When ordered CsLiSe₀.₇₅S₀.₂₅ (space group #8) is calculated with WC (remark: doubtful: it includes the strain energy of another functional's geometry), the formation energy per atom is -1.14 eV/atom.